HSE06 run on monoclinic AsBiIr2Ti2 (Pm, No. 6), C substituting for As, Wyckoff position 1a (0.99, 0, 0.51) finished: (0/+) level relative to the valence band maximum = 0.21 eV, (0/+) level's depth below the conduction band minimum = 1.03 eV, (-/0) level relative to the valence band maximum = 0.30 eV, (-/0) level's depth below the conduction band minimum = 0.94 eV
r2SCAN+rVV10 with HSE06 band edges run on orthorhombic AsInSe3 (Cmc2_1, No. 36), H in an interstitial position, optimal growth conditions for forming the defect finished: E_form at the VBM (q = +1) = 0.61 eV, E_form at the VBM (q = -1) = 2.07 eV
r2SCAN run on monoclinic Ga2MgS4(100) (C2/c, No. 15), terminated by S over a half-occupied layer of S, S, Ga, 2 Ga, a half-occupied layer of S and 2 S, from the bulk band edges finished: conduction band minimum below the vacuum level = 3.83 eV
r2SCAN+rVV10 run on monoclinic AsP3 (Pm, No. 6) finished: calculated bandgap in the monolayer limit = 1.04 eV